Computed values

Crystal & Space group & System & Theory & Remark & Result & experiment \\
\hline
W$_{2}$NbTaS$_{8}$ & Pmm2, No. 25 & - & GFN1-xTB (tight binding) & - & density of electronic states g(E) within roughly 0.4 eV on either side of the Fermi level 0.512 states/eV per atom & - \\
ordered NiGe$_{0.25}$Si$_{0.75}$ & R3, No. 146 & substitutional Sb on the Ge site ($\mathrm{Sb_{Ge}}$), 1 of 4 replaced & LDA & - & density of electronic states g(E) within roughly 0.4 eV on either side of the Fermi level 0.419 states/eV per atom & - \\
CsOs2O6 & I41/amd & N substituting for O, 1 in 24 & r²SCAN+D3(BJ) & - & density of electronic states g(E) within roughly 0.4 eV on either side of the Fermi level 0.505 states/eV per atom & - \\
CoMoSi & F-43m, No. 216 & - & BLYP & doubtful: the average over energy may be far from the value at the Fermi level itself, and can even change the other way & density of electronic states g(E) within roughly 0.4 eV on either side of the Fermi level 1.045 states/eV per atom; near-E$_{F}$ spin polarization 35.37 % & - \\
Al$_{4}$CuNi & P3m1, No. 156 & - & r2SCAN & - & density of electronic states g(E) within roughly 0.4 eV on either side of the Fermi level 0.349 states/eV per atom & - \\
Ti3Se4Te2 & P-3m1 & - & r²SCAN+rVV10 & - & density of electronic states g(E) within roughly 0.4 eV on either side of the Fermi level 0.354 states/eV per atom & - \\
GaZnMg$_{14}$ & Amm2, No. 38 & substitutional Au on the Mg site ($\mathrm{Au_{Mg}}$) (site 7 of 7), 1 of 28 replaced & r²SCAN+D4 & - & density of electronic states g(E) within roughly 0.4 eV on either side of the Fermi level 0.354 states/eV per atom & - \\
In$_{3}$Cu$_{3}$VTi & P4mm, No. 99 & neutral Ti vacancy ($\mathrm{Vac_{Ti}}$), 32 atoms per supercell & SCAN & - & density of electronic states g(E) within roughly 0.4 eV on either side of the Fermi level 0.595 states/eV per atom; near-E$_{F}$ spin polarization 7.90 %; total spin magnetic moment of the cell 7.801 Bohr magnetons; highest spin moment of any atom 2.285 Bohr magnetons & - \\
ordered W$_{0.25}$Mo$_{0.75}$N & P-6m2, No. 187 & neutral B at an interstitial site ($\mathrm{B_{i}}$), 32 atoms per supercell & vdW-DF & - & density of electronic states g(E) within roughly 0.4 eV on either side of the Fermi level 0.437 states/eV per atom & - \\
MnCoLuSi$_{2}$ & I-4m2, No. 119 & substitutional Y on the Lu site ($\mathrm{Y_{Lu}}$), 1 of 5 replaced & PBE & - & density of electronic states g(E) within roughly 0.4 eV on either side of the Fermi level 0.766 states/eV per atom; near-E$_{F}$ spin polarization -39.36 %; total spin magnetic moment of the cell 9.504 Bohr magnetons; highest spin moment of any atom 1.754 Bohr magnetons & - \\
TaN & P6$_{3}$/mmc, No. 194 & substitutional W on the Ta site ($\mathrm{W_{Ta}}$) (site 1 of 2), 1 of 16 replaced & PBEsol & - & density of electronic states g(E) within roughly 0.4 eV on either side of the Fermi level 0.254 states/eV per atom & - \\
α-Pd$_{3}$Mg & I4/mmm, No. 139 & substitutional Cd on the Pd site ($\mathrm{Cd_{Pd}}$) (site 1 of 3), 8.33% Cd doping & PBEsol & doubtful & density of electronic states g(E) within roughly 0.4 eV on either side of the Fermi level 0.536 states/eV per atom & - \\
ordered Sn$_{0.25}$Ge$_{0.75}$ & P3m1, No. 156 & substitutional Sb on the Ge site ($\mathrm{Sb_{Ge}}$) (next to 1 Ge and 3 Sn), 1 of 27 replaced & PBEsol & - & density of electronic states g(E) within roughly 0.4 eV on either side of the Fermi level 0.162 states/eV per atom & - \\
In3GaSb2N2 & Pm & - & BLYP & - & density of electronic states g(E) within roughly 0.4 eV on either side of the Fermi level 0.169 states/eV per atom & - \\
Al$_{4}$N$_{2}$SbP & Pm, No. 6 & - & r²SCAN+D3(BJ) & - & density of electronic states g(E) within roughly 0.4 eV on either side of the Fermi level 0.107 states/eV per atom & - \\
TiBe$_{3}$ & C2/m, No. 12 & - & PBEsol & - & density of electronic states g(E) within roughly 0.4 eV on either side of the Fermi level 0.531 states/eV per atom; near-E$_{F}$ spin polarization -7.53 %; highest spin moment of any atom 0.590 Bohr magnetons & - \\
MoNbSe$_{4}$ & P-6m2, No. 187 & - & optB88-vdW & doubtful & density of electronic states g(E) within roughly 0.4 eV on either side of the Fermi level 0.406 states/eV per atom & - \\
NbWMo2Se8 & Pmm2 & Sb substituting for Se (site 1 of 4), 1 in 16 & rev-vdW-DF2 & - & density of electronic states g(E) within roughly 0.4 eV on either side of the Fermi level 0.301 states/eV per atom & - \\
Ga$_{5}$CoY & P4/mmm, No. 123 & substitutional Ni on the Co site ($\mathrm{Ni_{Co}}$), 1 of 4 replaced & BLYP & - & density of electronic states g(E) within roughly 0.4 eV on either side of the Fermi level 0.375 states/eV per atom & - \\
WTaS$_{2}$Se$_{2}$ & P3m1, No. 156 & neutral W on the Se site ($\mathrm{W_{Se}}$) (next to 3 W), 24 atoms per supercell & r²SCAN+rVV10 & - & density of electronic states g(E) within roughly 0.4 eV on either side of the Fermi level 0.456 states/eV per atom & - \\
tetrataenite (NiFe) & - & - & SCAN & - & density of electronic states g(E) within roughly 0.4 eV on either side of the Fermi level 0.610 states/eV per atom; near-E$_{F}$ spin polarization -56.56 %; highest spin moment of any atom 2.925 Bohr magnetons & Fe0.5Ni0.5 (alloy, Fm-3m): ordered moment = 2.54 μB (single crystal, for Fe, 300 K, disordered, neutron scattering) \\
ZrTiS2Se2 & P-3m1 & neutral Zr vacancy, 24-atom cell & LDA & - & density of electronic states g(E) within roughly 0.4 eV on either side of the Fermi level 0.516 states/eV per atom & - \\
L12 LaPd3 & Pm-3m & neutral Pd interstitial, 32-atom cell & PBEsol & doubtful & density of electronic states g(E) within roughly 0.4 eV on either side of the Fermi level 0.276 states/eV per atom & - \\
ZnLi$_{7}$Si$_{4}$ & R-3m, No. 166 & two solute atoms far from each other & r2SCAN & - & density of electronic states g(E) within roughly 0.4 eV on either side of the Fermi level 0.193 states/eV per atom & - \\